Calculated properties

transition-state theory on r²SCAN+rVV10 gives one He atom in TiSi$_2$O$_6$ glass (at one cell's bottleneck, in a ring of 3 Ti, 3 Si and 6 O atoms, centred 2.26 Å from the nearest atom of the undisturbed glass, closest contact He to O 2.40 Å) (remark: not checked against measurements; a learned potential made the glass; uncertain by an order of magnitude or more; a real film may be far more permeable) a log10 of that cell's dilute-gas permeability in mol/(m s Pa) at 25 °C of -17.6, a log10 of that cell's dilute-gas permeability in mol/(m s Pa) at 200 °C of -15.9, a log10 of that cell's dilute-gas permeability in mol/(m s Pa) at 400 °C of -15.0 and a log10 of that cell's dilute-gas permeability in mol/(m s Pa) at 900 °C of -14.1. DFT-HSE06 gives a dangling bond on a Ga atom bonded to three N, with F added, near the interface of Si$_3$N$_4$ on GaN(1-100) (within GaN, 0.6 Å from interface no. 1) (remark: one site in one model; the site was built around H, so may be tight; a lower structure may be missing; the passivant also bonds to other atoms; not checked against measurements) an energy released on binding a free F atom, with the defect in charge state 0 both before and after of 5.03 eV, a binding energy with respect to free atomic fluorine for a mid-gap Fermi level in GaN (positive means favourable) of 3.57 eV and a F removal energy referenced to the free atom at E$_F$ = E$_v$ + E$_g$ of GaN (positive if bound) of 5.03 eV. transition-state theory on PBEsol gives a single Zr adatom at a B step (with a triangular microfacet) of Ru(0001) (remark: the same calculation in r2SCAN+rVV10 missed its lab check on barriers) an intralayer hop rate per path on the terrace, 25 °C of 1.1e+06 s⁻¹, an intralayer hop rate per path on the terrace, 100 °C of 2.1e+07 s⁻¹, an intralayer hop rate per path on the terrace, 250 °C of 6.2e+08 s⁻¹ and an intralayer hop rate per path on the terrace, 400 °C of 4.1e+09 s⁻¹. DFT-r2SCAN gives P bound to the Zr vacancy in zirconium nitride [Fm-3m] (nearest neighbors of P: 1 N) (remark: not checked against measurements) a binding energy of interstitial phosphorus to the vacancy excluding ZPE (positive for attraction) of 2.58 eV and an interstitial P–vacancy binding energy including zero-point energy (positive = attractive) of 2.60 eV.